HSE06 predicts that ZrNb2Si2C5 in P3m1 (P3m1 order with 30% unlike pairs) (remark: doubtful: it includes the strain energy of another functional's geometry) has a heat of formation of 0.0 eV/atom.
PBEsol predicts that Ni6CoAl in #123 has a heat of formation of -0.2 eV/atom.
HSE06 predicts that Cu2MnZrS4 in Fmm2 has a heat of formation of -1.0 eV/atom.
TM gives MoSn2S5Se in #8 (remark: doubtful: it includes the strain energy of another functional's geometry) a heat of formation of -0.5 eV/atom.
AM05 gives TiNb3Co7Cu in #160 (remark: doubtful: it includes the strain energy of another functional's geometry) a heat of formation of -0.2 eV/atom.
PBEsol predicts that Ag2ZnAlTe4 in #40 has a heat of formation of -0.2 eV/atom.
mBEEF gives Ag2PdAu9 in #12 (remark: doubtful: it includes the strain energy of another functional's geometry) a heat of formation of -0.1 eV/atom.
BEEF-vdW gives Rb2CaH4 in I4/mmm a heat of formation of -0.4 eV/atom.
LDA predicts that Fe2Pt5Zn in #139 (remark: doubtful: it includes the strain energy of another functional's geometry) has a heat of formation of -0.2 eV/atom.
MS2 predicts that AgAlSnTe4 in I-4 (remark: doubtful: it includes the strain energy of another functional's geometry) has a heat of formation of -0.3 eV/atom.
MACE-MPA-0 (machine-learned potential) gives Ti10Mn8FeCu in #139 a heat of formation of -0.3 eV/atom.
PET-OMat-S (machine-learned potential) gives Ba4AgAu2Bi in #160 (R3m order with 25% unlike pairs) a heat of formation of -0.7 eV/atom.
PET-OMat-S (machine-learned potential) predicts that Cr2P in #62 has a heat of formation of -0.4 eV/atom.
LDA gives TaNb4Mo5 in P4/mmm (remark: doubtful: it includes the strain energy of another functional's geometry) a heat of formation of -0.1 eV/atom.
PET-OMat-S (machine-learned potential) gives BaSn2 in #191 a heat of formation of -0.5 eV/atom.
r²SCAN gives Lu2SSe2 in Immm a heat of formation of -2.2 eV/atom.
WC gives V2MoSi in #40 (remark: doubtful: it includes the strain energy of another functional's geometry) a heat of formation of -0.5 eV/atom.
BEEF-vdW gives Sr3Ca3Zn2 in #47 (remark: doubtful: it includes the strain energy of another functional's geometry) a heat of formation of -0.1 eV/atom.
rev-vdW-DF2 gives NbOBrI2 in #12 a heat of formation of -1.5 eV/atom.
MS1 predicts that CaSrSTe in #160 has a heat of formation of -2.0 eV/atom.
PET-MAD-S 1.6 (machine-learned potential) gives ScHfPb in P4/nmm a heat of formation of -0.4 eV/atom.
r²SCAN predicts that ScBi2O4Cl in #123 has a heat of formation of -2.2 eV/atom.
rVV10 predicts that C22H2F10O2Se3 in #2 has a heat of formation of -0.5 eV/atom.
LDA predicts that Ca2BiI in #156 has a heat of formation of -1.3 eV/atom.